Simulation summary

| Crystal | Space group | System | Theory | Remark | Result |
|---|---|---|---|---|---|
| trigonal CdAl2GeO6 | P-3m1, trigonal | - | r²SCAN+D3(BJ) | - | crystal density 5.033 g cm⁻³; mean distance to the closest neighbouring atom 1.853 Å; length of lattice vector a 3.011 Å; c-axis length 14.08 Å; mean Cd-site bond distance (CN = 6) 2.248 Å |
| monoclinic CrTeBr | C2/m, monoclinic | - | rVV10 | without LO-TO splitting | top zone-centre optical mode 248 cm⁻¹ |
| Mn3FeGe2F12 | C2 | - | GGA-PBEsol | - | volume 13.7 Å^3/atom |
| rhombohedral SrVF6 | R-3m, rhombohedral | - | HSE | - | magnetization M 0.12 μ_B/atom |
| CaCuSbTe3 | P21/m | - | SG4 | - | volume 27.9 Å^3/atom |
| monoclinic HfTi2S6 | C2/m, monoclinic | - | rev-vdW-DF2 | - | volume 19.9 Å^3/atom |
| trigonal ZrPt2Se4Te2 | P3m1, trigonal | - | rev-vdW-DF2 | - | volume 23.6 Å^3/atom |
| Pt3AgCu4 | Pmm2 | -2% uniaxial strain along [010] | HSE | - | volume 13.9 Å^3/atom |
| cubic BaMoSe3 | Pm-3m, cubic | - | PET-MAD-S 1.6 (machine-learned potential) | - | volume 25.3 Å^3/atom |
| trigonal Ba3SrNb2O9 | P-3m1, trigonal | - | r²SCAN+rVV10 | - | directional harmonic mean hole mass ⟨1/mh*⟩⁻¹ 1.819 m0 |
| Zr2IrPt3Si4 | P-4m2 | - | HSE | doubtful: it includes the strain energy of another functional's geometry | ΔEf -1.12 eV atom⁻¹ |
| MgBeHg4S6 | Cm | - | GGA-PBEsol | - | ΔEf -0.51 eV atom⁻¹ |